Simulation summary

| Crystal | Space group | Method | Result |
|---|---|---|---|
| Rb2TlYCl6 | P2_1/c | r²SCAN+SOC | VB spin splitting 0.00 meV; VB spin-splitting coefficient α 0.00 eV Å; conduction-band spin splitting 0.00 meV; conduction-band spin-splitting coefficient α 0.00 eV Å |
| Re4Ge7 | P-4c2 | r²SCAN+SOC | VB spin splitting 0.00 meV; conduction-band spin splitting 0.00 meV |
| KCaP3O9 | P-6c2 | r²SCAN+SOC | VB spin splitting 2 meV; conduction-band spin splitting 0.00 meV |
| CuIn5Se4S4 | P-42m | r²SCAN+SOC | VB spin splitting 0.00 meV; VB spin-splitting coefficient α 0.07 eV Å; conduction-band spin splitting 0.00 meV; conduction-band spin-splitting coefficient α 0.09 eV Å |
| TlGaGeF6 | C2 | r²SCAN+SOC | VB spin splitting 5 meV; conduction-band spin splitting 150 meV; conduction-band spin-splitting coefficient α 0.72 eV Å |
| C18H22N2O4 | P-1 | r²SCAN+SOC | VB spin splitting 0.00 meV; VB spin-splitting coefficient α 0.00 eV Å; conduction-band spin splitting 0.00 meV; conduction-band spin-splitting coefficient α 0.00 eV Å |
| Li4OsH6 | R-3c | r²SCAN+SOC | VB spin splitting 0.00 meV; VB spin-splitting coefficient α 0.00 eV Å; conduction-band spin splitting 0.00 meV; conduction-band spin-splitting coefficient α 0.00 eV Å |
| TlS2IO8 | C2/m | r²SCAN+SOC | VB spin splitting 0.00 meV; VB spin-splitting coefficient α 0.00 eV Å; conduction-band spin splitting 0.00 meV; conduction-band spin-splitting coefficient α 0.00 eV Å |
| NaBi2SbO6 | R3 | r²SCAN+SOC | VB spin splitting 12 meV; conduction-band spin splitting 380 meV |
| selenium tetrafluoride | P2_12_12_1 | r²SCAN+SOC | VB spin splitting 0.00 meV; conduction-band spin splitting 49 meV |
| Ce2(CN2)N2 | P-3m1 | r²SCAN+SOC | VB spin splitting 0.00 meV; VB spin-splitting coefficient α 0.00 eV Å; conduction-band spin splitting 0.00 meV; conduction-band spin-splitting coefficient α 0.00 eV Å |
| K2NaInF6 | Fm-3m | r²SCAN+SOC | VB spin splitting 0.00 meV; VB spin-splitting coefficient α 0.00 eV Å; conduction-band spin splitting 0.00 meV; conduction-band spin-splitting coefficient α 0.00 eV Å |
| rubidium hexafluoroplumbate | P-3m1 | r²SCAN+SOC | VB spin splitting 0.00 meV; VB spin-splitting coefficient α 0.00 eV Å; conduction-band spin splitting 0.00 meV; conduction-band spin-splitting coefficient α 0.00 eV Å |
| C2H7N4O5PZn | P2_1/c | r²SCAN+SOC | VB spin splitting 0.00 meV; VB spin-splitting coefficient α 0.00 eV Å; conduction-band spin splitting 0.00 meV; conduction-band spin-splitting coefficient α 0.00 eV Å |
| InTa2F11 | Ibam | r²SCAN+SOC | VB spin splitting 0.00 meV; VB spin-splitting coefficient α 0.00 eV Å; conduction-band spin splitting 0.00 meV; conduction-band spin-splitting coefficient α 0.00 eV Å |
| CsAuS3 | C2/c | r²SCAN+SOC | VB spin splitting 0.00 meV; VB spin-splitting coefficient α 0.00 eV Å; conduction-band spin splitting 0.00 meV; conduction-band spin-splitting coefficient α 0.00 eV Å |
| C4H4N2O2 | Pbca | r²SCAN+SOC | VB spin splitting 0.00 meV; VB spin-splitting coefficient α 0.00 eV Å; conduction-band spin splitting 0.00 meV; conduction-band spin-splitting coefficient α 0.00 eV Å |
| FrRbSO4 | P3m1 | r²SCAN+SOC | VB spin splitting 20 meV; conduction-band spin splitting 0.00 meV |
| TlLaSe2 | P6_3/mmc | r²SCAN+SOC | VB spin splitting 0.00 meV; VB spin-splitting coefficient α 0.00 eV Å; conduction-band spin splitting 0.00 meV; conduction-band spin-splitting coefficient α 0.00 eV Å |
| CsKPtH2 | R3m | r²SCAN+SOC | VB spin splitting 230 meV; conduction-band spin splitting 28 meV |
| CsBiSnCl6 | P312 | r²SCAN+SOC | VB spin splitting 7 meV; conduction-band spin splitting 43 meV; conduction-band spin-splitting coefficient α 0.30 eV Å |
| Rb2BeGeSe4 | Fddd | r²SCAN+SOC | VB spin splitting 0.00 meV; VB spin-splitting coefficient α 0.00 eV Å; conduction-band spin splitting 0.00 meV; conduction-band spin-splitting coefficient α 0.00 eV Å |
| Cs2TiP2 | Ibam | r²SCAN+SOC | VB spin splitting 0.00 meV; VB spin-splitting coefficient α 0.00 eV Å; conduction-band spin splitting 0.00 meV; conduction-band spin-splitting coefficient α 0.00 eV Å |
| KGeF3 | P21/m | r²SCAN+SOC | VB spin splitting 0.00 meV; VB spin-splitting coefficient α 0.00 eV Å; conduction-band spin splitting 0.00 meV; conduction-band spin-splitting coefficient α 0.00 eV Å |
| Co2Sn3S3 | R-3 | r²SCAN+SOC | VB spin splitting 0.00 meV; VB spin-splitting coefficient α 0.00 eV Å; conduction-band spin splitting 0.00 meV; conduction-band spin-splitting coefficient α 0.00 eV Å |
| C30H18N6O4S12 | P-1 | r²SCAN+SOC | VB spin splitting 0.00 meV; VB spin-splitting coefficient α 0.00 eV Å; conduction-band spin splitting 0.00 meV; conduction-band spin-splitting coefficient α 0.00 eV Å |
| K8OI3Br3 | R-3m | r²SCAN+SOC | VB spin splitting 0.00 meV; VB spin-splitting coefficient α 0.00 eV Å; conduction-band spin splitting 0.00 meV; conduction-band spin-splitting coefficient α 0.00 eV Å |
| A-type yttrium(III) oxide | - | r²SCAN+SOC | VB spin splitting 0.00 meV; VB spin-splitting coefficient α 0.00 eV Å; conduction-band spin splitting 0.00 meV; conduction-band spin-splitting coefficient α 0.00 eV Å |
| C6H8Cl2N4 | C2/c | r²SCAN+SOC | VB spin splitting 0.00 meV; VB spin-splitting coefficient α 0.00 eV Å; conduction-band spin splitting 0.00 meV; conduction-band spin-splitting coefficient α 0.00 eV Å |
| TlAg2InCl6 | R3 | r²SCAN+SOC | VB spin splitting 4 meV; VB spin-splitting coefficient α 0.13 eV Å; conduction-band spin splitting 12 meV; conduction-band spin-splitting coefficient α 0.20 eV Å |
| C6H13NO4 | P2/c | r²SCAN+SOC | VB spin splitting 0.00 meV; VB spin-splitting coefficient α 0.00 eV Å; conduction-band spin splitting 0.00 meV; conduction-band spin-splitting coefficient α 0.00 eV Å |
| C30H38N6O2 | P-1 | r²SCAN+SOC | VB spin splitting 0.00 meV; VB spin-splitting coefficient α 0.00 eV Å; conduction-band spin splitting 0.00 meV; conduction-band spin-splitting coefficient α 0.00 eV Å |